PBE0-D3(BJ) on r²SCAN+rVV10 geometries predicts that the reaction Ca-O + H2 → Ca-H + H-O of one molecule with one Ca-O bond in glassy CaMgSi₂O₆ (mean from a sample of 3 typical bonds) (remark: barely checked against measurements; a learned potential made the glass; probably about 0.2 eV too low, to judge by coupled cluster on molecules; the search is unsure in glasses with a metal; many such bonds gave no path; at some sites the attacked bond doesn't fully break; at some sites it includes a lasting rearrangement of the glass) has a transition-state energy relative to the gas-phase molecule and pristine glass of 2.35 eV. r²SCAN on r²SCAN+rVV10 geometries predicts that the reaction Zr-O + H2S → Zr-SH + H-O of one molecule with one Zr-O bond in amorphous ZrO2 (at one 2.01 Å bond picked for a low transition state, with the attacked Zr bonded to 6 O, and the leaving O to 3 Zr at angles of 99° and 151° to the bond) (remark: barely checked against measurements; a learned potential made the glass; other bonds change too; probably about 0.2 eV too low, to judge by coupled cluster on molecules; the search is unsure in glasses with a metal; the highest of 2 saddles; the attacked bond doesn't fully break; a higher saddle may lie on the way) has a transition-state energy relative to the gas-phase molecule and pristine glass of 1.62 eV. PBE0-D3(BJ) on r²SCAN+rVV10 geometries predicts that the reaction Si-Si + HBr → Si-Br + H-Si of one molecule with one Si-Si bond in amorphous SiOₓ with x = 1.75 (modelled as Si40O70) (at one 2.38 Å bond picked as typical, with the attacked Si bonded to 3 O and 1 Si, and the leaving Si to 3 O and 1 Si at angles of 107°, 108° and 118° to the bond) (remark: barely checked against measurements; the glass is a bond-switching model; other bonds change too; probably about 0.2 eV too low, to judge by coupled cluster on molecules) has a transition-state energy relative to the gas-phase molecule and pristine glass of 1.59 eV and an activation energy relative to the molecule's lowest-energy state next to the bond of 1.49 eV. HSE06-D3(BJ)//r²SCAN+rVV10 with a ωB97M-V cluster correction predicts that the etch step (*N)2(*NH)Si(CH3) + HCl(g) → (*N)2(*NH)SiCl + CH4(g) (HCl replacing CH3) on β-Si₃N₄(0001) surface with 6.0 NH₂ groups and 6.0 NH groups per nm² (periodic slab with a lateral area of 1.50 nm²) (remark: r2SCAN+rVV10 missed its lab check on barriers; a higher saddle may lie on the way; the saddle may be that of another motion) has a saddle-point energy relative to the separated-reactant asymptote of 1.10 eV and a backward activation energy Ea,b (adsorbed products as reference) of 2.51 eV. HSE06-D3(BJ)//r²SCAN+rVV10 gives the etch step (*O)SiF3 + HF(g) + H2O(g) → *OH + H2O(g) + SiF4(g) (HF breaking the last Si-O back bond, with H2O as the proton's relay; once the site has reacted with 2 HF) on α-cristobalite SiO₂(101) at 4.9 NH₂/nm² (periodic slab with a lateral area of 1.63 nm²) (remark: r2SCAN+rVV10 missed its lab check on barriers; a higher saddle may lie on the way; a lower path may exist; the saddle covers only a later part of the step; the surface is metastable, as it has a lower form) a saddle-point energy relative to the separated-reactant asymptote of -0.26 eV. PBE0-D3(BJ) on r²SCAN+rVV10 geometries predicts that the reaction Si-O + H2S → Si-SH + H-O of one molecule with one Si-O bond in P-doped silica glass (PSG, atomic P/Si = 1/8, Si₃₂P₄O₇₄ supercell) (minimum encountered when sampling such bonds) (remark: barely checked against measurements; the glass is a bond-switching model; probably about 0.2 eV too low, to judge by coupled cluster on molecules) has a transition-state energy relative to the gas-phase molecule and pristine glass of 1.03 eV. r²SCAN+rVV10 gives the reaction O-H* + SiCl4 → O-SiCl3* + HCl (first ligand exchange) on β-Ga₂O₃(010) with a hydroxyl coverage of 5.8 terminal plus 5.8 bridging OH per nm² (periodic cell with a 1.37 nm² cross section) (remark: this method missed its lab check on barriers; a higher saddle may lie on the way) a saddle-point energy relative to the reactant asymptote of -0.35 eV and a reverse energy barrier starting from an intermediate of 1.07 eV. rev-vdW-DF2 on r²SCAN+rVV10 geometries predicts that the reaction B-O + HBr → B-Br + H-O of one molecule with one B-O bond in BPSG with an atomic ratio B:P:Si = 3:2:14 (modeled as Si₂₈B₆P₄O₇₅) (one representative bond, r = 1.36 Å, attacked atom B (neighbors O ×3), leaving atom O (neighbors B ×1, Si ×1, bond angle 137°)) (remark: barely checked against measurements; the glass is a bond-switching model; probably about 0.2 eV too low, to judge by coupled cluster on molecules; the attacked bond doesn't fully break) has a transition-state energy relative to the gas-phase molecule and pristine glass of 1.36 eV and an activation energy relative to the molecule's lowest-energy state next to the bond of 1.08 eV.